{"compound": "fergusonite LuNbO4", "space_group": "C2/c", "system": "P substituting for O (3-fold site), 1 in 16", "method": "r2SCAN", "substitution energy E_sub [eV]": 7.90}
{"compound": "YPdSn intermetallic", "space_group": "P31m, no. 157", "system": "Pt dopant on a Pd site (next to 6 Sn and 3 Y), sublattice concentration 1/9", "method": "r2SCAN", "substitution energy E_sub [eV]": -0.49}